Simulation summary

At the DFT-LDA level, cristobalite-like GeSe<sub>2</sub> (I-42d, #122) (under uniaxial strain of -2.4% in the [100] direction) shows a directional harmonic mean hole mass ⟨1/m<sub>h</sub>*⟩⁻¹ of 0.352 m0.
At the r2SCAN meta-GGA level, rhombohedral Y<sub>3</sub>GaO<sub>6</sub> (R3, #146) (remark: doubtful) shows a directional harmonic mean hole mass ⟨1/m<sub>h</sub>*⟩⁻¹ of 2.721 m0.
At the PBE+U level, rhombohedral ordered Ba<sub>0.5</sub>Sr<sub>0.5</sub>TiO<sub>3</sub> (R3m, #160) (+2% biaxial strain in (0001), no Poisson relaxation) shows a directional harmonic mean hole mass ⟨1/m<sub>h</sub>*⟩⁻¹ of 1.273 m0.
According to DFT-LDA, tetragonal GeSc<sub>2</sub>S<sub>2</sub>Te<sub>2</sub> (I-4m2, #119) has a directional harmonic mean hole mass ⟨1/m<sub>h</sub>*⟩⁻¹ of 0.266 m0.
According to DFT (PBE), monoclinic ordered Si<sub>1.5</sub>Ge<sub>1.5</sub>N<sub>4</sub> (Pm, #6) (ε<sub>biax</sub> = -0.75% in the (001) plane) has a directional harmonic mean hole mass ⟨1/m<sub>h</sub>*⟩⁻¹ of 1.346 m0.
At the DFT (PBE) level, monoclinic ordered MgScAl<sub>0.5</sub>Ga<sub>0.5</sub>O<sub>4</sub> (Pm, #6) (remark: doubtful) shows a directional harmonic mean hole mass ⟨1/m<sub>h</sub>*⟩⁻¹ of 2.125 m0.
At the r2SCAN meta-GGA level, hexagonal La<sub>3</sub>AgGeS<sub>7</sub> (P6<sub>3</sub>, #173) (ε<sub>biax</sub> = +2% in the (0001) plane) shows a directional harmonic mean hole mass ⟨1/m<sub>h</sub>*⟩⁻¹ of 1.208 m0, an energy relative to the unstrained structure of 5.703 meV atom⁻¹ and a mean biaxial stress (tension positive) of 2.016 GPa.
At the GFN1-xTB (tight binding) level, trigonal SnSi<sub>5</sub>C<sub>6</sub> (P3m1, #156) (-3.6% biaxial strain in (10-10), no Poisson relaxation) shows a directional harmonic mean hole mass ⟨1/m<sub>h</sub>*⟩⁻¹ of 1.231 m0, an energy relative to the unstrained structure of 50.23 meV atom⁻¹ and a mean biaxial stress (tension positive) of -20.85 GPa.
According to DFT (PBE), ScInSiGeO7 (P1) (+1.2% biaxial strain in the (001) plane) (remark: doubtful) has a directional harmonic mean hole mass ⟨1/m<sub>h</sub>*⟩⁻¹ of 2.222 m0.
According to DFT (PBE), MgZnGe2O6 (R3) (remark: doubtful) has a directional harmonic mean hole mass ⟨1/m<sub>h</sub>*⟩⁻¹ of 2.518 m0.
At the DFT (PBE) level, monoclinic ordered Hf<sub>0.25</sub>Zr<sub>0.5</sub>Ti<sub>0.25</sub>O<sub>2</sub> (C2/m, #12) shows a directional harmonic mean hole mass ⟨1/m<sub>h</sub>*⟩⁻¹ of 2.080 m0.
At the PBE+D3(BJ) level, Ag2PbSnSe4 (I-4) (+1.12% shear strain between [110] and [001]) (remark: doubtful) shows a directional harmonic mean hole mass ⟨1/m<sub>h</sub>*⟩⁻¹ of 0.730 m0.
According to GFN1-xTB (tight binding), trigonal ordered MoS<sub>0.25</sub>Se<sub>1.75</sub> (P3m1, #156) (ε<sub>biax</sub> = -1% in the (0001) plane) (remark: doubtful: it relaxed to a cell whose proportions differ from the given one's by over 8%) has a directional harmonic mean hole mass ⟨1/m<sub>h</sub>*⟩⁻¹ of 1.480 m0, an energy relative to the unstrained structure of 1.976 meV atom⁻¹ and a mean biaxial stress (tension positive) of -1.614 GPa.
At the LDA+U level, tetragonal CdSnO<sub>2</sub> (P4mm, #99) shows a directional harmonic mean hole mass ⟨1/m<sub>h</sub>*⟩⁻¹ of 0.735 m0.
According to GLLB-SC, monoclinic Sc<sub>4</sub>Ga<sub>3</sub>BN<sub>8</sub> (Pm, #6) (at a pressure of 6 GPa) has a directional harmonic mean hole mass ⟨1/m<sub>h</sub>*⟩⁻¹ of 1.281 m0.
According to DFT (PBE), tetragonal Mg<sub>5</sub>Cd<sub>2</sub>O<sub>7</sub> (I4/mmm, #139) has a directional harmonic mean hole mass ⟨1/m<sub>h</sub>*⟩⁻¹ of 0.686 m0.